Calculated properties

| compound | symmetry | case | theory | remark | result |
|---|---|---|---|---|---|
| MgSm2Y | P4mm | - | SevenNet-l3i5 (machine-learned potential) | without LO-TO splitting | highest optical phonon frequency at Γ 175 cm^-1 |
| K₃RbCu₂Sb₂ | No. 6 | - | DFT (r2SCAN) | - | harmonic mean of the directional hole effective masses 1.717 m_0; G_VRH 8.01 GPa; polycrystalline Young's modulus (Hill) 21.06 GPa; Poisson's ratio (Hill) 0.314; vL (polycrystal) 2.879 km s⁻¹ |
| NbRhCoNi₃ | No. 160 | - | PET-OMat-S (machine-learned potential) | not the ground state | formation energy per atom -0.20 eV atom⁻¹ |
| LiCuSc2Se4 | I-42m | +1.8% shear strain between [100] and [001] | vdW-DF2 | - | theoretical Eg 1.53 eV |